An H atom (of a hydroxyl; nearest O at 0.968 and 2.37 Å; its O has Zn at 1.99 Å (which has 4 O), In at 2.19 Å (4 O)) at interstitial H (charge -1; as a hydroxyl; nearest metals In at 2.6 Å, Zn at 2.6 Å, Ga at 3.0 Å, Ga at 3.0 Å and Ga at 3.1 Å) in low-density a-InGaZnO4 (ρ = 5.24 g/cm³) was studied in r2SCAN (remark: such values missed their lab check, which had only other elements; a learned potential made the glass; metals trap two of the electrons, and in HSE06 such forms are almost never as stable as charge +1), where its NQCC C_Q for ²H equals 0.295 MHz and its ηQ equals 0.02.